- CsO3Br (space group R3m): r2SCAN computed energy band gap 4.6 eV
- HfZr3Fe4Cu2 (space group P1): HSE06 computed energy band gap 0.0 eV
- ScCaSe2 (space group R-3m, no. 166), (11-20) surface plane, thickness t = 7.9 Å: HSE06 computed energy band gap 0.0 eV
- Au4Ag3Al (space group P4/mmm), (110) surface, 10.5 Å film: r2SCAN computed energy band gap 0.0 eV